We ran r²SCAN on Ag10 Al2 Sr1 in Fmmm and found that its mean Sr Bader volume is 18.9 Å3, its mean Ag Bader volume is 20.1 Å3 and its mean Al Bader volume is 12.1 Å3. We ran r²SCAN on Al1 Cu2 La1 Zn1 in I-4m2 and found that its mean La Bader volume is 22.2 Å3, its mean Cu Bader volume is 20.1 Å3, its mean Zn Bader volume is 16.8 Å3 and its mean Al Bader volume is 12.8 Å3. We ran r²SCAN on B1 C1 Ta4 in P2/m and found that its mean Ta Bader volume is 15.5 Å3, its mean B Bader volume is 11.6 Å3 and its mean C Bader volume is 11.3 Å3. When Ba1 O9 V7 in P4/mmm is calculated with r2SCAN+U, the mean Ba Bader volume is 21.0 Å3, the mean V Bader volume is 9.8 Å3 and the mean O Bader volume is 11.4 Å3. When Ba8Bi4Zr3O24 in I4/mmm is calculated with r²SCAN, the mean Ba Bader volume is 23.1 Å3, the mean Bi Bader volume is 12.1 Å3, the mean Zr Bader volume is 9.9 Å3 and the mean O Bader volume is 14.3 Å3. When RbAgZrSe2S in P21/m is calculated with r2SCAN+rVV10, the mean Rb Bader volume is 27.0 Å3, the mean Ag Bader volume is 19.4 Å3, the mean Zr Bader volume is 13.1 Å3, the mean Se Bader volume is 33.1 Å3 and the mean S Bader volume is 27.8 Å3. When Sr4AuIn3 in P4/mmm is calculated with r²SCAN, the mean Sr Bader volume is 21.3 Å3, the mean Au Bader volume is 39.0 Å3 and the mean In Bader volume is 43.6 Å3. When C14H13N3O4S in P-1 is calculated with r2SCAN+rVV10, the mean C Bader volume is 10.5 Å3, the mean H Bader volume is 6.0 Å3, the mean O Bader volume is 16.3 Å3, the mean N Bader volume is 10.8 Å3 and the mean S Bader volume is 5.7 Å3. When In2 Mg1 Y3 in Cmmm is calculated with r²SCAN, the mean Y Bader volume is 19.8 Å3, the mean Mg Bader volume is 21.2 Å3 and the mean In Bader volume is 39.8 Å3. We ran r²SCAN on Ba2 Co1 Cu1 N1 in P4/mmm and found that its mean Ba Bader volume is 26.7 Å3, its mean Co Bader volume is 19.5 Å3, its mean Cu Bader volume is 29.3 Å3 and its mean N Bader volume is 14.3 Å3. When Al1 Ge2 Ni7 in I4/mmm is calculated with r²SCAN, the mean Ni Bader volume is 12.8 Å3, the mean Al Bader volume is 5.4 Å3 and the mean Ge Bader volume is 13.6 Å3. We ran r²SCAN on Au1 In1 Mg1 Ti1 in P4mm and found that its mean Mg Bader volume is 6.4 Å3, its mean Ti Bader volume is 12.2 Å3, its mean Au Bader volume is 27.9 Å3 and its mean In Bader volume is 29.7 Å3.